## Ga$_6$P$_5$As in P31m, substitutional Sn impurity at the P site (SnP) (site 2 of 2), 1-in-15 replacement
HSE06 results
theoretical widest band gap in the vicinity of the Fermi level: 1.379 eV
theoretical occupied-unoccupied gap: 0.000 eV

## Ga$_3$P$_2$As in P6$_3$mc, substitutional In impurity at the Ga site (InGa) (next to 1 As and 3 P), 1-in-24 replacement
MACE-MPA-0 (machine-learned potential) results
ΔE$_{sub}$: 0.44 eV